r2SCAN on HSE06 geometries gives Al on Zr's site next to N on O's site in monoclinic ZrO2 (P21/c) (charge +3, spin 1/2, on the O site with 3 Zr at a mean 2.09 Å, about C1 symmetry, nucleus: Zr with 6 O at 2.01 to 2.28 Å and 1 N at 2.86 Å, 2.86 Å from the atom with the most spin) (remark: the isotropic part lacks core polarization; in a test radical the isotropic part was over 25% off the all-electron value) an axial ⁹¹Zr hyperfine coupling b (A∥ = a + 2b) of -1.97 MHz. PBEsol on HSE06 geometries gives the F-La pair (F$_{O}$–La$_{Hf}$) in ordered Hf$_{0.5}$Zr$_{0.5}$O$_2$ (Pc, monoclinic) (polar orthorhombic phase, Hf and Zr in alternate (001) planes, charge -1, spin 1/2, on the O site with 1 Hf and 2 Zr at a mean 2.11 Å, about C1 symmetry, nucleus: Zr with 7 O at 2.07 to 2.21 Å, 3.31 Å from the atom with the most spin) (remark: hardly checked against measurements for such a metal; the orbital term is left out, and may be large; the isotropic part lacks core polarization) an axial ⁹¹Zr hyperfine coupling b (A∥ = a + 2b) of -4.43 MHz.